DFT results

According to r2SCAN+SOC, AuPbAs in P3m1 (on the lattice of AuSbAs) (remark: doubtful) has a mean Fermi velocity ⟨v_F⟩ of 9.413 10⁵ m/s.

According to DFT (r2SCAN), AgCu₅ in P4/mmm has a near-Fermi-level density of states (DOS, window half-width ≈ 0.2 eV) of 0.286 states/eV per atom, a free-carrier plasma energy averaged over all directions of 8.736 eV, an unscreened plasma energy in the basal plane of 8.780 eV, a c-axis unscreened plasma energy of 8.647 eV, an orientationally averaged ρλ figure of merit of 7.364 10⁻¹⁶ Ω m² and an ab-plane ρ × λ of 7.148 10⁻¹⁶ Ω m².

According to DFT (LDA), PtS2Cl2 in C2/m has a calculated E_gap of 0.83 eV.

According to hybrid DFT (HSE06), ordered CsPbI₁.₅ClBr₀.₅ in Amm2 has a calculated E_gap of 2.24 eV.

At the DFT (r2SCAN) level, ZrTiPbN₂ in Cmcm (on the lattice of ZrTiPbO2) shows a near-Fermi-level density of states (DOS, window half-width ≈ 0.2 eV) of 0.347 states/eV per atom.

According to PET-MAD-S 1.6 (machine-learned potential), Ag₂AuGaF₆ in C2/m has an isotropic shear modulus μ (Hill approximation) of 18.24 GPa, a Young's modulus (Voigt–Reuss–Hill average) of 49.44 GPa, a ν_VRH of 0.355, a polycrystalline longitudinal sound velocity of 3.384 km s⁻¹, a shear sound speed (polycrystalline) of 1.604 km s⁻¹ and a Debye temperature derived from elastic moduli of 223.1 K.

According to TASK, Ba₃Au₂Cu₂As₄ in P3̄m1 has a near-Fermi-level density of states (DOS, window half-width ≈ 0.4 eV) of 0.397 states/eV per atom.

At the PET-OMat-S (machine-learned potential) level, NiCu₃Al₂ in P3̄m1 shows an isotropic shear modulus μ (Hill approximation) of 49.36 GPa, a Young's modulus (Voigt–Reuss–Hill average) of 131.4 GPa, a C11 of 186.9 GPa, a C12 of 105.4 GPa, a C13 of 81.53 GPa and a C33 of 258.0 GPa.

At the DFT (PBEsol) level, Sr₂NiZnN in P4/mmm (remark: without LO-TO splitting) shows a top zone-centre optical mode of 764 cm-1.

At the hybrid DFT (HSE06) level, ordered CaAuP₀.₅Sb₀.₅ in P3m1 (at 4 GPa) shows a calculated E_gap of 0.00 eV.

According to DFT (r2SCAN), Ca3AuN in Pm-3m (+2.4% uniaxial strain along [001]) has a near-Fermi-level density of states (DOS, window half-width ≈ 0.2 eV) of 0.506 states/eV per atom, an energy relative to the unstrained structure of 4.038 meV/atom and an applied uniaxial stress (σ > 0 for tension) of 2.308 GPa.

At the DFT (PBEsol) level, Ti₂WCu in Fm3̄m shows a C44 of 86.00 GPa, a free-carrier plasma energy averaged over all directions of 4.600 eV, an orientationally averaged ρλ figure of merit of 9.308 10⁻¹⁶ Ω m², a ν_VRH of 0.326, a polycrystalline longitudinal sound velocity of 5.262 km s⁻¹ and a shear sound speed (polycrystalline) of 2.674 km s⁻¹.